Computed values

## 5-atom Re nucleus on a Cu(111) substrate, unreacted with the surface
RPBE results
remark: the same calculation in r2SCAN+rVV10 missed its lab check
total energy difference, heaped or upright configuration minus flat-lying configuration: -0.75 eV